First-principles data

Formula; Symmetry; Theory; Result
ordered Cd0.5Hg0.5Se; P-4m2; PBEsol; bulk modulus B_0 52 GPa
WTeO6; P2/m; PBEsol; volume per atom 14.8 Å³ per atom